[HSE06-D3(BJ)//r2SCAN+rVV10] hydroxylated α-cristobalite SiO2(101) (single silanols, 4.9 OH/nm²), reaction O-AlEt2* + H → O-AlEt* + C2H6 (ligand's removal by a hydrogen atom; following O-H* + AlEt3 → O-AlEt2* + C2H6; the grafted Al is bonded to one O and one OH of the surface), 1.63 nm² cell: computed gap of the thin slab with its surface states (before the step) = 5.11 eV, highest occupied level of the slab (before the step, relative to vacuum) = -6.53 eV, lowest unoccupied level of the slab (before the step, relative to vacuum) = -1.42 eV, computed gap of the thin slab with its surface states (at the transition state) = 1.75 eV, computed gap of the thin slab with its surface states (after the step, with any gaseous product gone) = 2.49 eV, highest occupied level of the slab (after the step, with any gaseous product gone, relative to vacuum) = -4.46 eV
[r2SCAN+rVV10] hydroxylated Al2O3(0001) of the α phase, with 15.3 bridging OH groups per nm², reaction O-H* + Pt(acac)2 → O-Pt(acac)* + Hacac (first ligand exchange), 1.37 nm² cell: computed gap of the thin slab with its surface states (before the step) = 4.96 eV, computed gap of the thin slab with its surface states (after the step, with any gaseous product gone) = 2.90 eV